Calculated properties

According to r2SCAN+rVV10, Ge3Cl2Br4 (P-3m1) (+1.2% biaxial strain in the (0001) plane) (remark: doubtful) has a hole mass (harmonic mean over directions) of 1.148 m_e.